1. tetragonal InBa3Se4Cl (I4/mcm, no. 140): BEEF-vdW calculated width of the largest electronic gap close to E_F 2.391 eV, calculated occupied-unoccupied gap 2.391 eV
2. perovskite sodium iron trifluoride(100) surface, film thickness 5.7 Å: HISS (remark: doubtful: this k-mesh is coarse for a metal) E_vac − E_CBM 1.80 eV
3. monoclinic YLiI4 (P2/m, no. 10), sheet, 1 layer thick: HSE06+D3 E_vac − E_CBM 3.72 eV
4. cubic GaCo2Ir (F-43m, no. 216): r2SCAN meta-GGA cell parameter a 5.855 Å, calculated density 12.57 g/cm^3, average nearest-neighbor distance ⟨d_NN⟩ 2.535 Å, minimum distance between any two atoms 2.535 Å
5. EuCd11 (I41/amd): r2SCAN meta-GGA electronic density of states near the Fermi level (within about 0.4 eV) 0.495 states/eV per atom, spin polarization around the Fermi energy 54.66 %, largest on-site spin moment 6.571 μB
6. rhombohedral Si7C4Ge3 (R3, no. 146), neutral V_Si (next to 3 C), 42-atom simulation cell, with respect to the elemental phases: SevenNet-l3i5+D3(BJ) (machine-learned potential) energy of formation 1.29 eV
7. rhombohedral Zr3NO(0001) surface (R-3, no. 148), film thickness 10.4 Å: MACE-MPA-0 (machine-learned potential) surface energy per unit area 1.43 J/m^2
8. Rh2Cu (P-3m1), Co substituting for Cu, 1 in 9: r2SCAN+rVV10 (remark: doubtful) net spin magnetization integrated over the cell 3.763 μB
9. trigonal PtMnBaO6 (P312, no. 149), neutral O_i, calculated in a cell of 27 atoms: r2SCAN meta-GGA maximum change in position of a host atom 0.741 Å
10. tetragonal SnZr2 (P4/nmm, no. 129): r2SCAN meta-GGA cell parameter a 4.136 Å, c-axis lattice parameter 8.069 Å, calculated density 7.247 g/cm^3, average nearest-neighbor distance ⟨d_NN⟩ 2.946 Å, minimum distance between any two atoms 2.924 Å
11. monoclinic CuAu8Ge2 (C2/m, no. 12), neutral Cu_i, 33-atom simulation cell, with respect to the elemental phases: r2SCAN meta-GGA (remark: doubtful: the cells may differ in a second way, such as a distortion that only some of them made, so their differences needn't come from the stated change) energy of formation 0.41 eV
12. monoclinic CoIr2(100) surface (C2/m, no. 12), film thickness 18.6 Å: HSE06 hybrid DFT calculated energy band gap 0.00 eV
13. WRh (Pmma): DFT (PBEsol) cell volume per atom 14.5 Å3/atom
14. tetragonal Zn2Mg2Sr (I4/mmm, no. 139), neutral V_Zn, calculated in a cell of 25 atoms: DFT (PBEsol) electronic density of states near the Fermi level (within about 0.4 eV) 0.607 states/eV per atom
15. TiMn2Al (P4/mmm), neutral Al vacancy, 32-atom cell, from the pure elements: r2SCAN+rVV10 (remark: doubtful: it includes the strain energy of another functional's geometry) energy of formation 3.52 eV
16. triclinic Al3In3P5As (P1, no. 1), neutral V_P (site 2 of 5), 24-atom simulation cell, with respect to the elemental phases: DFT-LDA (remark: doubtful: it includes the strain energy of another functional's geometry) energy of formation 3.10 eV
17. trigonal lanthanum lutetium oxide(11-20) surface (P3m1, no. 156), film thickness 3.7 Å: HSE06@PBE calculated energy band gap 4.38 eV [observed: bulk LaLuO3 (perovskite, Pnma): optical gap = 5.6 eV]
18. orthorhombic plutonium(III) bromide (Cmcm, no. 63), La_Pu, 1 out of 6: rVV10 (remark: doubtful) electronic density of states near the Fermi level (within about 0.4 eV) 1.018 states/eV per atom, spin polarization around the Fermi energy 100 %
19. rhombohedral In2LaCsBr6 (R3, no. 146), neutral Li_i, 40-atom simulation cell, with respect to the elemental phases: PET-OMat-S (machine-learned potential) energy of formation -0.70 eV
20. tetragonal ZnScMg2 (P4mm, no. 99): DFT (PBEsol) second-order elastic constant C13 41.88 GPa, second-order elastic constant C33 66.13 GPa, second-order elastic constant C44 50.06 GPa, Poisson's ratio ν_H in the Hill approximation 0.244, polycrystalline P-wave velocity 5.311 km/s, shear sound speed (polycrystalline) 3.090 km/s
21. trigonal GaAl3N4 (P3m1, no. 156), neutral V_Al (site 3 of 3), calculated in a cell of 32 atoms: DFT (PBEsol) (remark: doubtful: the moment doesn't fit the electron count, so bands are partly filled on this k-mesh) net spin magnetization integrated over the cell 1.839 μB, largest on-site spin moment 0.368 μB
22. tetragonal CuAg4(001) surface (P4/nmm, no. 129), film thickness 19.1 Å: HSE06 hybrid DFT (remark: doubtful: it includes the strain energy of another functional's geometry) surface energy per unit area 0.87 J/m^2
23. TiTaMo2Co12 (P-6m2), neutral Ti-on-Mo antisite, 48-atom cell: OFR2 electronic density of states near the Fermi level (within about 0.4 eV) 0.986 states/eV per atom
24. tetragonal Pd2TiZr(110) surface (P4/mmm, no. 123), film thickness 13.0 Å: r2SCAN meta-GGA average nearest-neighbor distance ⟨d_NN⟩ 2.687 Å, slab thickness between the outermost nuclei 11.18 Å, minimum distance between any two atoms 2.525 Å